DFT results

We ran RPBE ΔSCF on r2SCAN+rVV10 geometries on a surface Cu atom (bonded to 9 Cu, and to I of the adsorbate; level with the adsorbate-free surface's top heavy atom; one of 8 alike) beside reacted GaI3 (split into GaI (on Cu) and 2 × I (on Cu)) on clean Cu(111) surface (at a coverage of 1.14/nm²) (remark: its lab check passed, but had no case like this; other products may be lower) and found that its BE(Cu 2p3/2) relative to the Fermi edge with single-line experimental calibration is 932.70 eV and its Cu 2p3/2 core-level shift with respect to the substrate line is -0.11 eV.
When a surface Cu atom (bonded to H and O; 0.8 Å below the adsorbate-free surface's top heavy atom) beside reacted SiH3(NiPr2) (split into C6H16NSi (on Cu and O) and H (on Cu)) on Cu2O(111) (clean surface) (at a coverage of 0.81/nm²) is calculated with HSE06 ΔSCF on r2SCAN+rVV10 geometries (remark: its lab check passed, but had no case like this; another termination may be more stable; the surface is metastable, as it has a lower form; includes a rearrangement of the slab; its calibration, in a metal, may not carry over; other products may be lower; less sure for a transition metal in a compound), the Cu 2p3/2 core-level binding energy (CLBE, from the surface's pre-adsorption vacuum level, aligned to one measured peak) is 938.04 eV.